Computed values

According to r2SCAN+rVV10, AgCl6KMg (space group #5) has a me* of 4.30 m₀.
At the r²SCAN level, F5SrTl (space group #15) shows a me* of 0.62 m₀.
At the r2SCAN+rVV10 level, C7H8BrNO2S (space group #14) shows a me* of 4.90 m₀.
At the r2SCAN+U level, NiO7P2 (space group #5) shows a me* of 30.00 m₀.
At the r²SCAN level, BiCaLaO6Sr (space group #7) shows a me* of 0.98 m₀.
At the r2SCAN+U level, Li3Mn4O8 (space group C2/m) shows a me* of 2.50 m₀.
At the r2SCAN+rVV10 level, C24H22ClNO3 (space group P1) shows a me* of 29.00 m₀.
According to r²SCAN, Cr2InNa3Se6 (space group #12) has a me* of 1.60 m₀.